Simulation summary

vacant O site near the boundary between HfO2/SiO2 and a Si0.5Ge0.5(001) layer constrained to the in-plane Si lattice constant, 0.3 Å into the Si0.5Ge0.5 from interface 1, the upper (001) face of Si0.5Ge0.5 against SiO2, total charge 0, reaction: Si-Si + H2O → Si-OH + H-Si by r²SCAN (remark: one path at one site in one model; not checked against measurements) -> activation barrier in the forward direction 3.19 eV, backward barrier 1.61 eV, reaction energy, ΔE 1.58 eV
phosphorus substituting for silicon with added hydrogen close to the interface of SiO2 with the (0001) and (000-1) faces of 4H-SiC, 3.2 Å into the 4H-SiC from interface 1, the Si face, (0001), of 4H-SiC against SiO2 by TASK (remark: one site in one model; a metastable level in HSE06; the passivant doesn't stay bonded at the defect; the same calculation in HSE06 missed its lab check) -> defect level (+2/+1) above EV of 4H-SiC 0.88 eV
an interstitial N2 molecule in amorphous In-Ga-Zn oxide (In:Ga:Zn = 1:2:1) by HSE06 (relaxed in HSE06) (remark: a learned potential made the glass; not checked against measurements; a lower hop is often missed; one hop doesn't show how mobile it is) -> N2 migration barrier standard deviation (lowest single hop per site, over sites next to voids, defect charge 0) 0.90 eV
pristine Si0.5Ge0.5(100) with buckled dimers in a p(2×2) arrangement, Cl atom (bonded to Ta, and to Si of the surface) of intact adsorbed TaCl5, coverage 0.82 per nm² by r2SCAN ΔSCF on r2SCAN+rVV10 geometries (remark: not checked against measurements; one random arrangement of the alloy; partly dissociated, with a bond stretched by over 18%) -> Cl 2p3/2 CLS relative to gas-phase TaCl5 (Cl bonded to Ta, averaged over 5 atoms) -1.71 eV, initial-state contribution to the Cl 2p3/2 core-level shift relative to Cl bonded to Ta in gaseous TaCl5, a mean over 5 such atoms 0.16 eV, final-state part of the Cl 2p3/2 XPS binding-energy shift relative to Cl bonded to Ta in isolated TaCl5, mean over 5 such atoms -1.87 eV
ordered In0.75Al0.25As (space group P-43m), iodine substituting for arsenic, an ordered alloy, with the pure elements as reservoirs by HSE06 (remark: not checked against measurements) -> defect formation energy at mid-gap 0.63 eV, stable charge state q at midgap EF 2 e, charge-state +2 formation energy (EF at the VB maximum) -0.41 eV
Al(EtCp)I2 adsorbed on Al-terminated Ni2Al3(10-11) by RPBE//rev-vdW-DF2 (remark: the same calculation in rev-vdW-DF2 missed its lab check on binding energies; an adsorbate's ring lies on the surface, and has nearly left its metal; some starts fell apart, so it may be short-lived) -> adsorption free energy in the harmonic approximation at 200 °C and 10 Pa 0.16 eV, adsorption free energy in the harmonic approximation at 300 °C and 10 Pa 0.45 eV, adsorption free energy in the harmonic approximation at 400 °C and 10 Pa 0.75 eV
bare Pd(111), Cl atom (in Cl3Si; bonded to Si, and to Pd of the surface) of reacted SiHCl3 (split into Cl3Si (on Pd) and H (on Pd)), coverage 0.95 per nm² by PBEsol ΔSCF on r2SCAN+rVV10 geometries (remark: its lab check passed, but had no case like this; other products may be lower) -> EB(Cl 2p3/2) (EF = 0, calibrated to one experimental line) 198.22 eV
cubic BN (F-43m) with Se/(Se+N) = 1.56% (1.3×10²¹ cm⁻³), periodic array of neutral dopants, at the undoped r2SCAN lattice, no spin-orbit coupling by TASK on r2SCAN geometries (remark: not checked against measurements) -> EF − E_CBM of the pure host at equal electron concentration with a homogeneous compensating background charge 0.510 eV
wurtzite AlN (space group P63mc), Y on Al's site next to a vacancy of N, charge +2, spin 1/2, about Cs symmetry, nucleus: Al with 4 N at 1.82 to 2.22 Å, 3.82 Å from the atom with the most spin by PBEsol on HSE06 geometries (remark: the isotropic part lacks core polarization) -> a_iso(²⁷Al) -3.07 MHz, axial part b of the aluminum-27 hyperfine interaction (A∥ = A_iso + 2b) 1.81 MHz
Si(110) with a single hydrogen atom chemisorbed on each first-layer silicon atom, etch step (*Si)(*SiH)SiF2 + F2(g) → (*Si)SiF3 + *SiHF (F2 breaking the Si-Si chain bond; once the site has reacted with 1 HF), 1.25 nm² cell by rev-vdW-DF2//r2SCAN+rVV10 (remark: not checked against measurements; the molecule's second half may instead land elsewhere or escape) -> energy of reaction (infinitely separated reactants to product) -7.11 eV
monoclinic HfO2 (space group P21/c), La on Hf's site next to W on Hf's site, charge -2, spin 3/2, about C1 symmetry, nucleus: La with 7 O at 2.24 to 2.48 Å, part of the defect, 3.83 Å from the atom with the most spin by DD-PBE0 on HSE06 geometries -> atomic spin population (Voronoi partitioning) 0.010 electrons
molybdenum mononitride (MoN) (space group Pnma), interstitial boron diffusion, at rest B takes a site of N and pushes that atom out, at the highest saddle for diffusion in three dimensions, B next to 2 N by r²SCAN -> minimum B-N distance 1.43 angstrom, d(B–nearest ideal N site) 1.26 angstrom, jump length of B 1.23 angstrom
AlAs (F-43m) with Ge on 1.56% of the Al sites (3.4×10²⁰ cm⁻³), periodic array of neutral dopants, at the undoped r2SCAN lattice, no spin-orbit coupling by r²SCAN (remark: not checked against measurements) -> calculated EC − EV of the undoped host 1.808 eV
θ-alumina (space group C2/m), hafnium substituting for aluminum neighboring silicon substituting for aluminum, in its lowest form at each charge by HSE06 (remark: the supercell may bias an open shell's anisotropy; not checked against measurements) -> algebraically smallest eigenvalue of Pij, the elastic dipole tensor, in the -1 charge state with EF at the valence-band edge (positive if the crystal expands) 11.2 eV, elastic dipole tensor, middle principal component, q = -1, EF at VBM, positive if the defect expands the lattice 16.2 eV, elastic dipole tensor, max. principal value (q = -1, EF at VBM, > 0 for expansion) 29.7 eV
gaseous H2NO, name: aminoxyl radical by binary-encounter-Bethe (BEB) theory on G0W0 levels//ωB97X-D3(BJ) (remark: this method missed its lab check) -> peak value of the total electron ionisation cross-section Q_ion 4.38 Å²
the aqueous oxidation of the Si-As bond of SiF3-AsH2 (a cluster model of arsenic-doped silicon) by HO2⁻, 3 further explicit waters, etchant at 1 mol/L, multistep oxidation by ωB97M-V/SMD//B3LYP-D4 (remark: this method missed its lab check) -> electronic complexation energy (reactant complex minus separated reactants) -22.3 kJ/mol, ΔE_elec of the intermediate (adduct) vs. separated reactants -116.0 kJ/mol, SCF energy of TS2 relative to the separated reactants, As-O bond making, Si-As and O-O bond rupture with H transfer -60.6 kJ/mol, product complex (PC) electronic energy relative to infinitely separated reactants -523.9 kJ/mol
gaseous RhCp(PF3), name: (cyclopentadienyl)(trifluorophosphine)rhodium by binary-encounter-Bethe (BEB) theory on G0W0 levels//ωB97X-D3(BJ) (remark: not checked against measurements; a ground state's spin is unsure) -> total cross section for ionization by electron impact at 50 eV 23.2 Å², total cross section for ionization by electron impact at 70 eV 24.9 Å², total cross section for ionization by electron impact at 100 eV 24.8 Å², total cross section for ionization by electron impact at 200 eV 20.5 Å², total cross section for ionization by electron impact at 500 eV 12.5 Å², total cross section for ionization by electron impact at 1000 eV 7.68 Å²
Ga2O3 in the amorphous phase, O atom (bonded to 3 Ga; 1.60 Å from the defect) at an O vacancy holding two H (charge +2; as one H on metal and a hydroxyl; the missing O was bonded to 3 Ga; nearest metals Ga at 1.7 Å, Ga at 2.1 Å, Ga at 2.9 Å, Ga at 3.3 Å and Ga at 3.4 Å) by r²SCAN (remark: not checked against measurements; a learned potential made the glass; without the cell's charged background, about 0.2 eV higher per unit of positive charge; with the core hole its sign may differ) -> O 1s BE shift (initial state only) vs. mean O BE of the defect-free film -0.35 eV, initial-state O 1s core-level binding energy shift relative to the same atom in the defect-free structure 0.23 eV
surface reaction CHC_ads → C2_ads + H_ads on C54-type TiSi2(131) terminated by both Si and Ti atoms (axis convention a < b < c) by harmonic transition-state theory on r2SCAN+rVV10//rev-vdW-DF2 (remark: the same calculation in rev-vdW-DF2 missed its lab check on barriers) -> log10(kf/s⁻¹) at 200 °C 3.6, log10(kf/s⁻¹) at 300 °C 5.3, log10(kf/s⁻¹) at 400 °C 6.5, log10 of the reverse rate constant in s⁻¹ at 300 °C, per site at unit coverages 6.1
chlorinated rutile TiO2(110), with 2.6 terminal Cl and 2.6 bridging Cl per nm², surface O atom (bonded to H and 2 Ti; donating an H bond to Br; 1.2 Å below the adsorbate-free surface's top heavy atom) beside reacted HBr (split into Br (on Ti) and H (on O)), coverage 0.87 per nm² by HSE06 ΔSCF on r2SCAN+rVV10 geometries (remark: its lab check passed, but had no case like this; other products may be lower) -> O 1s binding energy (referenced to the vacuum level of the adsorbate-free surface, calibrated to one measured line) 537.78 eV, ΔEB(O 1s) relative to the substrate line 1.11 eV
cubic Y2O3 (space group Ia-3), Ge on Y's site next to Hf on Y's site, charge -1, spin 1/2, on the Y site with 6 O at a mean 2.28 Å and the Y site with 6 O at a mean 2.28 Å, about C1 symmetry, nucleus: O with 1 Ge at 1.95 Å and 3 Y at 2.26 to 2.37 Å, 1.95 Å from the atom with the most spin by HSE06 -> local p-channel spin population (PAW-sphere projection) 0.027 electrons
single O atom inserted into amorphous Ni50Ta50, in one cell, at the highest saddle of the easiest endless path, with nearby atoms Ni 1.87, Ta 2.01, Ta 2.05, Ta 2.12 Å away, without zero-point energy by PBEsol on rescaled r2SCAN geometries (remark: not checked against measurements; for H in metallic glasses such barriers are mostly above the measured ones; a learned potential made the glass) -> permeation activation energy EP per atom relative to O2 gas in its triplet state -1.84 eV
clean (111) surface of nickel, Cl atom (in Cl4Mo; bonded to Mo, and to Ni of the surface; one of 2 alike) of the adsorbed product of the step MoCl5 → MoCl4* + Cl*, coverage 1.20 per nm² by r2SCAN on r2SCAN+rVV10 geometries (remark: the product may have lower forms) -> Bader charge on Cl in the ground state -0.55 e, Bader charge on Cl in the core-hole state, including the charge of the hole -0.03 e, increase in the adsorbate's Bader electron population with the core hole (an overestimate of the charge transfer) 0.68
niobium diboride (NbB2) (space group P6/mmm), vacancy-mediated migration of chromium, on Nb's site, paired with a vacancy of Nb by r²SCAN -> QTAIM (Bader) net atomic charge of Cr at the saddle point 0.88 e, Cr magnetic moment at the saddle point 1.97 Bohr magnetons, relaxation volume ΔV_rel at the transition state -0.5 Å^3, minimum Cr-B distance at the transition state 2.20 angstrom, minimum Cr-Nb distance at the transition state 2.50 angstrom